DFT (r2SCAN) gives the V-W compound VW (Pm-3m) a magnetic moment per atom of 0.00 μ_B/atom.
r2SCAN+rVV10 predicts that Mn2Rh2S5 (Cmcm) has a magnetic moment per atom of 0.00 μ_B/atom.
DFT (r2SCAN) predicts that strontium yttrium gallium telluride (SrYGaTe4) (I4/mcm) has a magnetic moment per atom of 0.00 μ_B/atom.
DFT (r2SCAN) gives Zn3O (Pc) a magnetic moment per atom of 0.00 μ_B/atom.